DFT results

Within optB88-vdW on rev-vdW-DF2 geometries, an ordered monolayer of the phosphonic acid C4H11O3P (R-PO(OH)2 → RPO3* + H2, R = butyl) on bare Rh(111) surface (remark: not checked against measurements; a small difference, which magnifies errors) is found to have a differential reaction energy per molecule from 3.22 to 4.02 molecules/nm² (negative = favorable) of -1.1 eV and a differential reaction energy per molecule from 4.02 to 4.60 molecules/nm² (negative = favorable) of -1.2 eV.

Rh on Al's site in alpha-Al2O3 (R-3c) (charge -3, spin 1/2, about C1 symmetry, nucleus: O with 3 Al at 1.78 to 1.88 Å, 2.56 Å from the atom with the most spin) was studied in HSE06 (remark: this charge is never the stable one), where its p-orbital spin population in the atom's PAW sphere equals 0.013 electrons.

Within rev-vdW-DF2, the band of the umbrella of CH3 bonded to Ga (2 modes per cell) at the reacting site after the step Hf-O-H* + GaMe3 → Hf-O-GaMe2* + CH4 (earlier: HfCl4 binds at O-H and loses Cl as HCl, then H2O replaces the grafted group's Cl with OH, releasing HCl (three times)) on SiO2(101) (α-cristobalite, 4.9 single silanols/nm²) (1.6 nm² per periodic cell) (remark: not checked against measurements; the product may have lower forms) is found to have an out-of-plane IR intensity per cell of 5.6 km/mol.

Within LAK with a full core hole on r²SCAN geometries, an O atom (neighbours Ga at 1.88 Å (which has 4 O), Zn at 2.14 Å (4 O), In at 2.14 Å (5 O), In at 2.18 Å (6 O); 2.6 Å from the defect) at an O vacancy (charge 0; the missing O was bonded to 2 In and 2 Zn; nearest metals Zn at 1.4 Å, Zn at 1.5 Å, In at 2.4 Å, In at 2.6 Å and Zn at 3.6 Å) in amorphous mixed oxide of indium, gallium and zinc in the atomic proportions 3:1:1 (broadening = 1 eV, energy calibrated to expt. ZnO peak) (remark: such values missed their lab check; a learned potential made the glass) is found to have an O K-edge onset energy (σ = 0.25 Mb) of 532.27 eV, an intensity-weighted mean energy of the O K-edge absorption (528–548 eV) of 538.25 eV, an energy of the 1st of 2 peaks in the oxygen K-edge X-ray absorption spectrum of 534.6 eV and a hν at the 2nd of 2 O K-edge absorption maxima of 538.4 eV.

Within harmonic transition-state theory on RPBE//rev-vdW-DF2, CH3CH2I* → CH2CH2I* + H* on Ru(0001) already carrying 5.9 × 10¹⁴ Cl adatoms/cm² (slab cell with a surface area of 1.02 nm²) (remark: the barrier may be too high, as the path starts above the reactants' lowest state; any barrier to entering the layer is left out) is found to have a log10 of the reactive sticking probability at 300 °C, assuming no blocking by the layer of -17.3.

Ir in place of one Ta atom in the top plane of the Ta(110) surface was studied in rev-vdW-DF2, where its Ir height above the topmost atoms of the clean surface equals -0.20 Å, its Ir displacement from the ideal lattice site equals 0.20 Å, its nearest-neighbor Ir–Ta distance equals 2.62 Å, its Bader effective charge of Ir equals -1.53 e and its largest host-lattice atomic displacement u_max equals 0.05 Å.

Within PBEsol, a Fe-for-Ga substitution (Fe_Ga) in alpha-gallium(III) oxide (R-3c, No. 167) (q = +2, 3 unpaired spins) is found to have a Fe–O distance to the 3 nearest O neighbors of 1.81 Å, a spring constant along the Fe–O axis for each of the 3 nearest O atoms of 10.0 eV/Å², a d(Fe–O) for the 4th–6th nearest O atoms of 1.95 Å and a radial spring constant between iron and the 4th to 6th closest oxygen atoms of 3.8 eV/Å².

Within r²SCAN+rVV10, a 2-atom Mg cluster on Si(100)-(2×1):H with one H on each dimer atom (minimum-energy configuration found, non-reacted with the surface) (remark: this method missed its lab check; the intact adatom is only metastable) is found to have an island binding energy per atom with respect to well-separated adatoms (> 0 if bound) of 0.17 eV and a single-atom removal energy, referenced to an isolated adatom on the surface of 0.34 eV.

A Ru atom (in a molecule with no bond to the surface; bonded to 10 C) of intact adsorbed Ru(EtCp)2 on a-HfO2 with OH coverage of 6.7 nm⁻² (at a coverage of 0.84/nm²) was studied in HSE06 ΔSCF on r²SCAN+rVV10 geometries (remark: its lab check passed, but had no case like this; one small patch, and a learned potential made the glass; its calibration, in a metal, may not carry over; less sure for a transition metal in a compound), where its Ru 3d5/2 BE (vs. E_vac of the adsorbate-free surface, one-point calibration to experiment) equals 284.91 eV.

Within HSE06, HfO2 in the tetragonal P42/nmc phase with 6.25% lanthanum and 6.25% vanadium substitution on the cation sublattice (zero pressure, one Hf28La2V2O64 SQS) (remark: not checked against measurements; the tetragonal cell is distorted, and is tetragonal only on average; the cell is held, and may deform if free) is found to have a direction-averaged optical permittivity of 4.48.

A Ga atom (bonded to 5 O at 1.90 to 2.08 Å; 2.1 Å from the defect's centre; 7.0 Å into the β-Ga2O3 from the other interface) at an O vacancy (charge 0; 6.0 Å into the β-Ga2O3 from the interface) in a stack of β-Ga2O3(-201) capped with amorphous Al2O3 was studied in HSE06 ΔSCF (remark: atoms' shifts narrowly missed their lab check; one small model of the interface; the glass has partly ordered), where its Ga 2p core-level shift relative to the same atom in the defect-free structure equals 0.05 eV.

Within r²SCAN+rVV10, the etch step (*N)2SiF2 + SF4(g) → (*N)SiF3 + *N(SF3) (SF4 breaking the Si-N back bond; once the site has reacted with 1 HF; the site also has a dative bond to *NH2) on β-Si3N4(0001) with 6.0 NH2 and 6.0 NH per nm² (1.50 nm² cell) (remark: charges from the smooth valence density) is found to have a total Bader charge of the atoms that came from the gas (after the step, with any gaseous product gone) of -0.65 e.

Within HSE06 (partly with r²SCAN force constants) + T-matrix and Boltzmann transport, a Ta-for-C substitution (Ta_C) in 4H-silicon carbide (P63mc, No. 186) (4H phase, Ta displaced from the quasi-cubic C site on relaxation, +2 charge state with 1 unpaired spin, 1×10²⁰ defects per cm³, without phonon-electron scattering) (remark: the same calculation in r2SCAN missed its lab check on dopants that give free carriers; the defect's scattering is probably a little low; leaves out scattering by the defect's spin or reorientation; from a small supercell, whose images affect the defect strongly) is found to have a mean defect-induced phonon scattering rate at 2 THz of 6.5 ns⁻¹, a mean defect-induced phonon scattering rate at 3 THz of 510 ns⁻¹, a mean defect-induced phonon scattering rate at 4 THz of 260 ns⁻¹, a mean defect-induced phonon scattering rate at 6 THz of 130 ns⁻¹, a mean defect-induced phonon scattering rate at 8 THz of 210 ns⁻¹ and a mean defect-induced phonon scattering rate at 12 THz of 240 ns⁻¹.

the reaction Al(C2H5)2(Cp)* → Al(C2H5)2* + (Cp)* on Al-terminated NiAl(100) was studied in harmonic transition-state theory on r²SCAN+rVV10//rev-vdW-DF2 (remark: the same calculation in rev-vdW-DF2 missed its lab check on barriers; an adsorbate's ring lies on the surface, and has nearly left its metal; no saddle was found on the path), where its log10 of the forward rate constant in s⁻¹ at 200 °C equals 11.8, its log10 of the forward rate constant in s⁻¹ at 300 °C equals 12.4 and its log10 of the forward rate constant in s⁻¹ at 400 °C equals 12.7.

Within r2SCAN, a Ga atom (bonded to 5 O; 3.83 Å from the defect) at interstitial H (charge +1; as a hydroxyl; nearest metals Ga at 2.4 Å, Ga at 2.5 Å, Ga at 2.5 Å, Ga at 2.6 Å and In at 3.2 Å) in amorphous InGaO_x (In/Ga = 1/1) (remark: not checked against measurements; a learned potential made the glass; without the cell's charged background, about 0.2 eV higher per unit of positive charge; with the core hole its sign may differ) is found to have a ΔEB(Ga 1s, initial state) with respect to the pristine-film Ga average of -0.12 eV and an initial-state ΔBE(Ga 1s) vs. the same atom without the defect of -0.01 eV.

the surface reaction between MoF6* and Si(CH3)3* giving MoF5* and SiF(CH3)3* on molybdenum (110) was studied in RPBE//rev-vdW-DF2 (remark: this method puts whole depositions too far uphill; an adsorbed state has a lower form, perhaps behind a barrier), where its reaction energy at infinite separation of the adsorbed species equals -1.68 eV.

Within ωB97M-V/SMD//B3LYP-D4, aqueous-phase scission of the molybdenum–oxygen bond in MoO2(OH)-OMoO2OH (a molecular model for MoO3) by the F⁻ ion (plus 3 explicit H2O, etchant conc. 1 M, route beginning with attachment of the incoming group to the metal) (remark: this method missed its lab check; the metal has fewer neighbors than in many solids, so may react far more easily than its film; the metal may hold too few waters; ωB97M-V's barriers on metals are below measured ones; forms with a further bridge, which can be much lower, were left out) is found to have a gas-phase electronic contribution to the activation free energy at 25 °C of 38.8 kJ/mol, a ΔΔG‡_solv (continuum model, 25 °C) of 15.3 kJ/mol, a zero-point energy contribution to the Gibbs free energy of activation at 25 °C of -16.9 kJ/mol, a thermal enthalpy contribution to ΔG‡ at 25 °C of -1.2 kJ/mol and an entropic contribution (−TΔS‡) to the Gibbs free energy of activation at 25 °C of -0.4 kJ/mol.

Within r2SCAN, a Ga atom (bonded to 4 O at 1.78 to 1.90 Å) in amorphous GaZnO_x (Ga/Zn = 5/1) (defect-free, melt-quenched sample 3) (remark: such values missed their lab check; a learned potential made the glass) is found to have a C_Q(⁷¹Ga) of -22.5 MHz and a η (EFG) of 0.69.

A C atom (bonded to H, 2 C and Hf; one of 5 alike) of intact adsorbed HfCp(NMe2)3 on GaAs(110) (clean surface) (at a coverage of 0.74/nm²) was studied in r²SCAN on r²SCAN+rVV10 geometries, where its atoms-in-molecules (AIM) charge on C in the ground state equals -0.27 e, its final-state Bader charge of C, including the core-hole charge equals -1.33 e, its number of electrons gained by the adsorbate on core-hole formation from Bader analysis, which overestimates the charge transfer equals 0.14 and its spread of initial-state C 1s binding-energy shifts over like sites (maximum minus minimum) equals 0.15 eV.

H_i close to the Si(001)–HfO2 boundary (0.7 Å into the amorphous HfO2 from interface 1, the upper (001) face of Si against HfO2, bonded to 1 O at charge +1, bonded to 1 Hf + 1 Si at charge -1) was studied in HSE06 (remark: one site in one model; one charge is only metastable; its depth differs with its charge; this method missed its lab check; includes rebonding), where its 1D configuration coordinate offset ΔQ, charge states +1/-1 equals 9.7 amu^½ Å.

Within B3LYP-D4/C-PCM, the intermediate in the aqueous oxidation of the Si-P bond of SiH2(OH)-PH2 (a cluster model of phosphorus-doped silicon) by H2O2 with NH3 (3 further explicit waters, etchant at 1 mol/L, its parts already together, multistep oxidation; at this point: adduct) is found to have an internuclear distance of the scissile Si–P bond to the leaving group of 2.307 Å.

Within r²SCAN-D4//ωB97X-D3(BJ), the gas-phase ion-pair formation e⁻ + V(NMe2)4 → V(NMe2)3⁻ + NMe2⁺ (rearranged) + e⁻ (remark: not checked against measurements) is found to have a thermochemical reaction threshold ΔE(0 K) of 8.63 eV.

Within HISS, a Ge-for-Y substitution (Ge_Y) in cubic yttria (on Y bonded to 6 O at 2.28 Å on average, magnetization 0 μB per cell at charge -1 and 1 μB per cell at charge -2, not the lowest-energy form at charge -1) (remark: one vibration describes it poorly; the host also self-traps holes; such values missed their lab check) is found to have an emission linewidth at 0 K for hole capture by the -2 charge state of 0.44 eV.

Within transition-state theory on RPBE with r²SCAN+rVV10's prefactor, Na/Ir(100) (single adatom) (remark: the same calculation in r2SCAN+rVV10 missed its lab check on barriers) is found to have a hopping rate per path in the easiest direction at 25 °C of 1.3e+10 s⁻¹ and a hopping rate per path in the easiest direction at 100 °C of 3.7e+10 s⁻¹.

the elementary step Ni(CH2CHCH2)2* → Ni(CH2CHCH2)(CH2CHCH)* + H* on the H-precovered (7.8 per nm²) Si-terminated NiSi2(111) surface (slab cell with a surface area of 1.15 nm²) was studied in harmonic transition-state theory on r²SCAN+rVV10//rev-vdW-DF2 (remark: the same calculation in rev-vdW-DF2 missed its lab check on clean surfaces' barriers; the barrier may be too high, as the path starts above the reactants' lowest state; the layer rearranges into a higher form than its reference, and a lower one may exist; may be too fast, as any rise to the separated fragments isn't counted), where its log10 of the reactive sticking probability at 300 °C, assuming no blocking by the layer equals -6.4.

A Zn atom (bonded to 6 O; to 5 O without the defect; 2.17 Å from the defect) at interstitial H (charge -1; as a hydroxyl; nearest metals Zn at 2.2 Å, In at 2.4 Å, In at 2.6 Å, In at 2.8 Å and Ga at 3.3 Å) in amorphous mixed oxide of indium, gallium and zinc in the atomic proportions 2:3:1 was studied in HSE06 on r²SCAN geometries (remark: such values missed their lab check; a learned potential made the glass; metals trap two of the electrons, and in HSE06 such forms are almost never as stable as charge +1), where its electric quadrupole interaction constant C_Q(⁶⁷Zn) equals 4.0 MHz.

The recoil ejection of AlH from the surface of aluminum (111) (clean starting surface, added hydrogen coverage 4.8 nm⁻²) (kick along the outward normal to the group AlH as a whole, which has 3 Al-Al and 2 Al-H bonds to the surface and whose Al lies 1.49 Å below the highest atom, 0.83 nm² cell at 0 K, one trajectory after a recoil of 1.689 eV, the departing fragment being the kicked atoms with any ligands that hung on them, less any that have broken away) was studied in r²SCAN molecular dynamics, where its kinetic energy associated with the fragment's normal velocity at 16.19 fs equals 1.11 eV, its kinetic energy associated with the fragment's normal velocity at 40.39 fs equals 0.39 eV, its kinetic energy associated with the fragment's normal velocity at 79.67 fs equals 0.11 eV and its kinetic energy associated with the fragment's normal velocity at 148.91 fs equals 0.06 eV.

4H-SiC (P63mc) with Se on 2.78% of the Si sites (1.3×10²¹ cm⁻³) (periodic array of neutral dopants, site beside 4 C (quasi-cubic), at the undoped r2SCAN lattice, site symmetry 3m, no spin-orbit coupling) was studied in TASK on r²SCAN geometries (remark: not checked against measurements; another form is close in energy, and other methods may prefer it; one dopant per cell can't show mixed charge states), where its number of delocalized host-band carriers per dopant atom equals 0.00.

Ar interstitial migration in titanium disilicide (Fddd, No. 70) (at rest Ar takes a site of Si and pushes that atom out, with a the shortest axis and c the longest, in the fastest direction, along [001], under 1 bar of Ar, as if the solution stayed dilute and no compound formed) was studied in RPBE + harmonic transition-state theory on rescaled r²SCAN geometries and vibrations (remark: not checked against measurements; the small cell strains the interstitial, raising its energy; the small cell strains the saddle, raising its energy; one saddle of the network is mostly a move of host atoms, with an assumed prefactor; an unconverged hop may be higher; a lower path may have been missed), where its log₁₀[Φ/(atoms m⁻¹ s⁻¹)] at 100 °C equals -115.3, its log₁₀[Φ/(atoms m⁻¹ s⁻¹)] at 400 °C equals -57.4 and its log₁₀[Φ/(atoms m⁻¹ s⁻¹)] at 800 °C equals -30.6.

Within PBEsol on HSE06 geometries, a complex of a Ca-for-Zr substitution and a Cl-for-O substitution (Ca_Zr–Cl_O) in m-zirconium dioxide (charge -2, spin 1/2, on the O site with 3 Zr at a mean 2.09 Å, about C1 symmetry, nucleus: Zr with 6 O at 2.05 to 2.29 Å and 1 Cl at 2.47 Å, with the most spin) (remark: hardly checked against measurements for such a metal; the orbital term is left out, and may be large; the isotropic part lacks core polarization) is found to have a ⁹¹Zr dipolar hyperfine term T (A∥ = a_iso + 2T) of -8.77 MHz.

Within RPBE on r²SCAN geometries, Mn at an interstitial site (Mn_i) in titanium diboride (P6/mmm, No. 191) (remark: not checked against measurements; may not be converged with the cell's size) is found to have a Mn defect formation energy (reference: elemental bulk Mn) of 8.19 eV.

an O vacancy near the interface between amorphous Al2O3 and bixbyite In2O3(001), Al2O3 on top (a-Al2O3 side, 4.1 Å from interface 2, site with 3 Al nearest neighbors) was studied in HSE06 (remark: one site in one model; one charge is only metastable; this method missed its lab check; includes rebonding), where its vertical level above valence band of bixbyite In2O3 (charge 0 to +1) equals 1.72 eV, its structural relaxation energy after vertical charging, q = 0 to q = +1 equals 2.12 eV and its 1D configuration coordinate offset ΔQ, charge states +1/0 equals 4.8 amu^½ Å.